Task: estimate the AFQMC on the volume (with the RPA's size correction) result for Al₄GeO₈ (C2/m, no. 12).
Answer: bulk modulus K calculated with AFQMC 183 GPa, equilibrium volume V_0 from auxiliary-field QMC 9.95 Å^3/atom and relative AFQMC correction to the equilibrium volume 0.7 %

Task: estimate the the RPA on formation and cohesion (on r2SCAN's orbitals) result for Zr₆RhTe₂ (P-62m, no. 189) (remark: from hcp Zr).
Answer: random-phase-approximation (RPA) formation energy -0.72 eV per atom

Task: estimate the r2SCAN+rVV10 result for Bi₄SnTe₇ (P-3m1, no. 164).
Answer: atomic volume 34.4 Å^3/atom

Q: What does r2SCAN+U give for BaMnF₄ (Cmc2₁, no. 36)?
A: The net magnetic moment μ is 0.00 μ_B/atom.

Task: estimate the hybrid DFT (HSE06) result for NaSbF6 (Fm-3m).
Answer: theoretical direct band gap 7.71 eV

Q: What does DFT (PBEsol) give for a (1 0 0)-oriented A15 Cr₃Ge surface (spin-restricted)?
A: The work function φ is 4.49 eV.

Task: estimate the DFT (r2SCAN) result for Th2Zn17-type Sm2Fe15Al2 (R-3m).
Answer: shear elastic modulus 63 GPa and E 161 GPa

Q: What does DFT (r2SCAN) give for BaAgTeF (P4/nmm)?
A: The shear elastic modulus is 18 GPa and the E is 47 GPa.